Computed values

Crystal & Symmetry & Case & Theory & Surface energy γ [J/m2] \\
\hline
α-La$_2$WO$_6$ & - & (110) facet, O termination above 2 O, half a plane of W, La$_2$O, 2 O, O and LaO$_2$ & DFT (r2SCAN) & 0.85 \\
trigonal Ca$_4$V$_2$O$_9$ & #165 & (10$\bar{1}$0) facet, 2 Ca termination above O & DFT (r2SCAN) & 0.81 \\
tetragonal LaAuBi$_2$ & #129 & (101) facet, Bi termination above AuBi & r2SCAN+rVV10 & 0.79 \\
ζ′-Au$_5$Sn & - & (10$\bar{1}$1) facet, half a plane of Sn termination above Au & DFT (r2SCAN) & 0.71 \\
rhombohedral BiSiTe$_3$ & #148 & (0001) facet, 3 Te termination above Si & r2SCAN+rVV10 & 0.14 \\
tetragonal CaLaBi$_6$ & #123 & (001) facet, half a plane of CaBi termination above 2 Bi & r2SCAN+rVV10 & 0.69 \\
orthorhombic Gd$_2$ZrO$_5$ & #63 & (100) facet, Gd$_2$ZrO$_5$ termination above Gd$_2$ZrO$_5$ & DFT (r2SCAN) & 0.86 \\
LaAgSb2 & P4/nmm & (102) surface, ending in LaAgSb over Sb & r2SCAN+rVV10 & 0.91 \\
MgMo2O7 & P21/c & (001) surface, ending in O over half a plane of O and Mo & DFT (r2SCAN) & 0.32 \\
orthorhombic Mn$_3$Si & #59 & (001) facet, Mn termination above Si & DFT (r2SCAN) & 1.68 \\
orthorhombic TlF & #57 & (001) facet, TlF termination above TlF & r2SCAN+rVV10 & 0.29 \\
CrVO4-type FeVO$_4$ & - & (010) facet, half a plane of Fe termination above 2 O & r2SCAN+U & 0.63 \\